Calculated properties

1. Ho2CuB4O10 (P21/c), T = 300 K: r²SCAN median mean free path of heat-carrying phonons 74 nm, thermal-conductivity-weighted median phonon group velocity 3.5 km s⁻¹, thermal-conductivity-weighted median phonon lifetime 22 ps
2. NiSnTeO6 (P-31c), at 300 K: r²SCAN+U median mean free path of heat-carrying phonons 130 nm, thermal-conductivity-weighted median phonon group velocity 3.7 km s⁻¹, thermal-conductivity-weighted median phonon lifetime 28 ps
3. CuAsSe (Pbcn), T = 300 K: r²SCAN median mean free path of heat-carrying phonons 93 nm, thermal-conductivity-weighted median phonon group velocity 2.0 km s⁻¹, thermal-conductivity-weighted median phonon lifetime 43 ps
4. Zn4BeS5 (I-4m2), at 300 K: r²SCAN median mean free path of heat-carrying phonons 230 nm, thermal-conductivity-weighted median phonon group velocity 3.0 km s⁻¹, thermal-conductivity-weighted median phonon lifetime 66 ps
5. AgVO3 (R-3), at 300 K: r²SCAN median mean free path of heat-carrying phonons 9.5 nm, thermal-conductivity-weighted median phonon group velocity 2.4 km s⁻¹, thermal-conductivity-weighted median phonon lifetime 4.0 ps
6. CaMn2As2 (P-3m1), T = 600 K: r²SCAN median mean free path of heat-carrying phonons 13 nm, thermal-conductivity-weighted median phonon group velocity 2.4 km s⁻¹, thermal-conductivity-weighted median phonon lifetime 5.2 ps
7. PrPS4 (I41/acd), T = 300 K: r²SCAN median mean free path of heat-carrying phonons 74 nm, thermal-conductivity-weighted median phonon group velocity 2.3 km s⁻¹, thermal-conductivity-weighted median phonon lifetime 32 ps
8. Ni3PtSi4 (P21/m), T = 300 K: r²SCAN median mean free path of heat-carrying phonons 53 nm, thermal-conductivity-weighted median phonon group velocity 3.0 km s⁻¹, thermal-conductivity-weighted median phonon lifetime 16 ps
9. RbYO2 (R-3m), T = 600 K: r²SCAN median mean free path of heat-carrying phonons 5.9 nm, thermal-conductivity-weighted median phonon group velocity 3.1 km s⁻¹, thermal-conductivity-weighted median phonon lifetime 2.5 ps
10. Aurivillius-phase lead bismuth niobate (Cmc21), T = 300 K: r²SCAN median mean free path of heat-carrying phonons 1.1 nm, thermal-conductivity-weighted median phonon group velocity 1.8 km s⁻¹, thermal-conductivity-weighted median phonon lifetime 0.66 ps
11. Ba2P7I (P21/m), T = 600 K: r²SCAN+rVV10 median mean free path of heat-carrying phonons 9.8 nm, thermal-conductivity-weighted median phonon group velocity 1.9 km s⁻¹, thermal-conductivity-weighted median phonon lifetime 4.9 ps
12. SrAuScS3 (P21/m), T = 300 K: r²SCAN median mean free path of heat-carrying phonons 10 nm, thermal-conductivity-weighted median phonon group velocity 1.7 km s⁻¹, thermal-conductivity-weighted median phonon lifetime 6.2 ps
13. Ca2Si5N8 (Cc), T = 300 K: r²SCAN median mean free path of heat-carrying phonons 74 nm, thermal-conductivity-weighted median phonon group velocity 4.7 km s⁻¹, thermal-conductivity-weighted median phonon lifetime 13 ps
14. CoGa2Se4 (I-4), at 600 K: r²SCAN median mean free path of heat-carrying phonons 53 nm, thermal-conductivity-weighted median phonon group velocity 2.1 km s⁻¹, thermal-conductivity-weighted median phonon lifetime 24 ps
15. SrCaMgSbP (Cmc21), T = 600 K: r²SCAN+rVV10 median mean free path of heat-carrying phonons 18 nm, thermal-conductivity-weighted median phonon group velocity 2.3 km s⁻¹, thermal-conductivity-weighted median phonon lifetime 7.4 ps
16. zinc selenate (Cmcm), T = 300 K: r²SCAN median mean free path of heat-carrying phonons 14 nm, thermal-conductivity-weighted median phonon group velocity 2.6 km s⁻¹, thermal-conductivity-weighted median phonon lifetime 4.4 ps
17. SrVTeO6 (P312), T = 300 K: r²SCAN median mean free path of heat-carrying phonons 18 nm, thermal-conductivity-weighted median phonon group velocity 3.1 km s⁻¹, thermal-conductivity-weighted median phonon lifetime 5.7 ps
18. ZnRh2Te4 (Fd-3m), T = 300 K: r²SCAN+rVV10 median mean free path of heat-carrying phonons 140 nm, thermal-conductivity-weighted median phonon group velocity 2.0 km s⁻¹, thermal-conductivity-weighted median phonon lifetime 57 ps
19. BiIn2SbO8 (Cmmm), T = 600 K: r²SCAN median mean free path of heat-carrying phonons 25 nm, thermal-conductivity-weighted median phonon group velocity 3.1 km s⁻¹, thermal-conductivity-weighted median phonon lifetime 8.0 ps
20. SrLaGaO4 (I4mm), at 300 K: r²SCAN median mean free path of heat-carrying phonons 34 nm, thermal-conductivity-weighted median phonon group velocity 3.4 km s⁻¹, thermal-conductivity-weighted median phonon lifetime 10 ps
21. CuMnSbS4 (Imma), T = 600 K: r²SCAN median mean free path of heat-carrying phonons 37 nm, thermal-conductivity-weighted median phonon group velocity 2.7 km s⁻¹, thermal-conductivity-weighted median phonon lifetime 10 ps
22. K2Mn3V2O8(CO3) (P63/m), T = 600 K: r²SCAN+U median mean free path of heat-carrying phonons 7.3 nm, thermal-conductivity-weighted median phonon group velocity 2.8 km s⁻¹, thermal-conductivity-weighted median phonon lifetime 2.4 ps
23. Gd3NiAlS7 (P63), T = 600 K: r²SCAN median mean free path of heat-carrying phonons 19 nm, thermal-conductivity-weighted median phonon group velocity 2.2 km s⁻¹, thermal-conductivity-weighted median phonon lifetime 8.0 ps
24. Ca2AsI (R-3m), T = 600 K: r²SCAN+rVV10 median mean free path of heat-carrying phonons 4.7 nm, thermal-conductivity-weighted median phonon group velocity 2.0 km s⁻¹, thermal-conductivity-weighted median phonon lifetime 2.8 ps